## triclinic lanthanum selenite (P-1)
DFT-HSE06 results
κ_lat (a axis, 300 K, HSE06 BTE): 1.11 W/mK
b-axis lattice thermal conductivity at room temperature (HSE06, phonon BTE): 1.13 W/mK
κL along c at room temperature (HSE06, phonon BTE): 1.17 W/mK
HSE06 BTE mean free path Λ50 at 50% thermal conductivity accumulation at room temperature: 11.3 nm
mean phonon thermal conductivity κph at room temperature for isotopically pure material (Boltzmann transport, HSE06): 1.09 W/mK
4ph share of the total scattering rate of heat-carrying phonons at room temperature (HSE06 phonon BTE): 10.2 %

## triclinic B2 Mg1 Mn1 O5 (P-1)
DFT-HSE06 results
remark: without scattering by spins
κ_lat (a axis, 300 K, HSE06 BTE): 5.42 W/mK
b-axis lattice thermal conductivity at room temperature (HSE06, phonon BTE): 4.37 W/mK
κL along c at room temperature (HSE06, phonon BTE): 4.07 W/mK
mean phonon thermal conductivity κph at room temperature for isotopically pure material (Boltzmann transport, HSE06): 4.73 W/mK
lattice thermal conductivity along the most conductive direction at room temperature from the Boltzmann transport equation with HSE06: 5.76 W/mK

## tetragonal Mg5 S4 Se1 (I4/mmm)
DFT-HSE06 results
κ_lat (a axis, 300 K, HSE06 BTE): 7.88 W/mK
b-axis lattice thermal conductivity at room temperature (HSE06, phonon BTE): 7.88 W/mK
κL along c at room temperature (HSE06, phonon BTE): 5.34 W/mK
HSE06 BTE mean free path Λ50 at 50% thermal conductivity accumulation at room temperature: 31.6 nm
mean phonon thermal conductivity κph at room temperature for isotopically pure material (Boltzmann transport, HSE06): 7.17 W/mK
4ph share of the total scattering rate of heat-carrying phonons at room temperature (HSE06 phonon BTE): 13.6 %

## rhombohedral Al1 F6 Ga1 (R32)
DFT-HSE06 results
κ_lat (a axis, 300 K, HSE06 BTE): 6.11 W/mK
b-axis lattice thermal conductivity at room temperature (HSE06, phonon BTE): 6.11 W/mK
κL along c at room temperature (HSE06, phonon BTE): 7.20 W/mK
HSE06 BTE mean free path Λ50 at 50% thermal conductivity accumulation at room temperature: 13.6 nm
mean phonon thermal conductivity κph at room temperature for isotopically pure material (Boltzmann transport, HSE06): 6.48 W/mK
4ph share of the total scattering rate of heat-carrying phonons at room temperature (HSE06 phonon BTE): 8.6 %